ZrMo2 Laves phase; GGA-PBEsol; electronic density of states near the Fermi level (within about 0.2 eV): 0.558 states/eV per atom